DFT results

Crystal; Space group; Theory; Remark; Energy of formation [eV/atom]
As1 Br1 Cd2; No. 160; PET-OMat-S+D3(BJ) (machine-learned potential); -; -0.33
Na2 Nb1 O6 Ta1; No. 5; r²SCAN; doubtful: it includes the strain energy of another functional's geometry; -2.80
Al1 Ga1 N1 P1; No. 160; PBEsol; doubtful: it includes the strain energy of another functional's geometry; -0.39
Al1 B1 In6 N2 P6; No. 44; PET-OMAD-S (machine-learned potential); -; -0.11
Ca2 O4 Pb1; No. 55; PBE; doubtful: it includes the strain energy of another functional's geometry; -2.20
Cs2 F6 Ga1 Li1; No. 164; PET-MAD-S 1.6 (machine-learned potential); -; -3.11
Au1 Hf3 Ti1 Zn1; No. 8; PET-OMat-S (machine-learned potential); -; -0.30
La3 O12 Sc4 Y1; No. 6; LDA; doubtful: it includes the strain energy of another functional's geometry; -3.87
Nb1 V1; No. 65; MACE-MPA-0 (machine-learned potential); -; 0.06
Mg6 Se1 Te5; No. 164; PET-MAD-S 1.6+D3(BJ) (machine-learned potential); -; -1.08
Ga4 S2 Se1 Te1; No. 6; PBEsol; -; -0.44
HfTi2NbO8; C222; PBE; -; -3.05
ordered Zr₀.₅Ti₀.₅C; No. 166; PET-OMAD-S (machine-learned potential); -; -0.88
Hf2ZrS3; R32; MACE-MPA-0 (machine-learned potential); -; -1.49
Co8 Fe1 S4 Se4; No. 139; r²SCAN; doubtful: it includes the strain energy of another functional's geometry; -0.27
Cl6 In1 Li1 Rb2; No. 225; r2SCAN+D3(BJ); -; -1.99